Computed values

harmonic transition-state theory on RPBE//rev-vdW-DF2 predicts that the reaction Ru(Me-amd)2(CO)2* → Ru(CH3NC(CH3)NCH2)(Me-amd)(CO)2* + H* on Ru(0001) precovered with 13.2 Al per nm² (1.59 nm² cell, Me-amd: N,N'-dimethylacetamidinate) (remark: the barrier may be too high, as the path starts above the reactants' lowest state; the surface itself rearranges; the layer rearranges into a higher form than its reference, and a lower one may exist; the search may have missed a lower arrangement of the layer; may be too fast, as any rise to the separated fragments isn't counted; the reactant is unbound in this method, so this means little) has a log10 kf(200 °C) in s⁻¹ of -11.2, a log10 kf(300 °C) in s⁻¹ of -7.1 and a log10 kf(400 °C) in s⁻¹ of -4.2.

harmonic transition-state theory on r2SCAN+rVV10//rev-vdW-DF2 gives the formation of CH₃* and OH* from CH₃OH* on molybdenum (321) precovered with CO at an areal density of 9.0 × 10¹⁴ cm⁻² (1.11 nm² cell) (remark: the same calculation in rev-vdW-DF2 missed its lab check on clean surfaces' barriers; the layer has a lower arrangement that the search missed; the search may have missed a lower arrangement of the layer; the barrier may be too low, as DFT didn't follow the whole path) a log10 kf(200 °C) in s⁻¹ of -0.7, a log10 kf(300 °C) in s⁻¹ of 1.9, a log10 kf(400 °C) in s⁻¹ of 3.8 and a log₁₀ of the reaction probability per gas-surface collision at 300 °C, without blocking by the layer of -5.3.

harmonic transition-state theory on rev-vdW-DF2 gives the reaction Rh(cod)(Cp)* → Rh(cyclo[CCH2CH2CHCHCH2CH2CH])(Cp)* + H* on Rh(211) precovered with 1.1 (Cp) per nm² (1.78 nm² cell, cod: 1,5-cyclooctadiene) (remark: this method missed its lab check on clean surfaces' barriers; an adsorbate's ring lies on the surface, and has nearly left its metal; may be too fast, as any rise to the separated fragments isn't counted) a log10 kf(200 °C) in s⁻¹ of 6.1, a log10 kf(300 °C) in s⁻¹ of 7.3 and a log10 kf(400 °C) in s⁻¹ of 8.2.

harmonic transition-state theory on optB88-vdW//rev-vdW-DF2 predicts that the reaction AlH2F* → AlHF* + H* on Al-terminated Ni2Al3(10-11) (remark: the same calculation in rev-vdW-DF2 missed its lab check on barriers) has a log10 kf(200 °C) in s⁻¹ of 8.9, a log10 kf(300 °C) in s⁻¹ of 9.6, a log10 kf(400 °C) in s⁻¹ of 10.1, a log10 of the reverse reaction rate per site in s⁻¹ at unit coverages and 300 °C of 10.0 and a log10 of the fraction of gas-phase collisions with the surface that lead to reaction at 300 °C of 0.0.

harmonic transition-state theory on RPBE//rev-vdW-DF2 predicts that the reaction Ir(hfac)(CO)2* → Ir(CO)2* + hfac* on Ir(111) precovered with 5.6 NH per nm² (1.61 nm² cell, hfac: hexafluoroacetylacetonate) (remark: the layer rearranges into a lower form than its reference; the layer has a lower arrangement that the search missed; the barrier may be too high, as the path starts above the reactants' lowest state; counts from the reactant's rearranged layer; the top may be too high, as its layer is in a higher form than the reactant's; the search may have missed a lower arrangement of the layer; may be too fast, as any rise to the separated fragments isn't counted) has a log10 kf(200 °C) in s⁻¹ of -13.7, a log10 kf(300 °C) in s⁻¹ of -9.2 and a log10 kf(400 °C) in s⁻¹ of -6.0.

harmonic transition-state theory on RPBE//rev-vdW-DF2 predicts that the reaction C6H6* → cyclo[CCHCHCHCHCH]* + H* on Ru/Si-terminated CsCl-type RuSi(110) precovered with 14.4 Si per nm² (0.97 nm² cell) (remark: the reactant is unbound in this method, so this means little) has a log10 kf(200 °C) in s⁻¹ of -0.3, a log10 kf(300 °C) in s⁻¹ of 1.9 and a log10 kf(400 °C) in s⁻¹ of 3.4.

harmonic transition-state theory on rev-vdW-DF2 gives cyclo[CH(O)CHCHCHCHCH]* + * → cyclo[CCHCH(O)CHCHCH]* + H* over W(110) (remark: this method missed its lab check on barriers) a log10 kf(200 °C) in s⁻¹ of 7.9, a log10 kf(300 °C) in s⁻¹ of 8.8, a log10 kf(400 °C) in s⁻¹ of 9.5 and a log10 of the reverse reaction rate per site in s⁻¹ at unit coverages and 300 °C of 3.4.

harmonic transition-state theory on RPBE//rev-vdW-DF2 gives the reaction SiH3N(CH3)2* → SiH2N(CH3)2* + H* on Si-terminated NbSi2(10-12) precovered with 13.7 Si per nm² (1.53 nm² cell) (remark: the surface itself rearranges; the layer has a lower arrangement that the search missed; the barrier may be too high, as the path starts above the reactants' lowest state; may be too fast, as any rise to the separated fragments isn't counted) a log10 kf(200 °C) in s⁻¹ of 6.1, a log10 kf(300 °C) in s⁻¹ of 7.4 and a log10 kf(400 °C) in s⁻¹ of 8.3.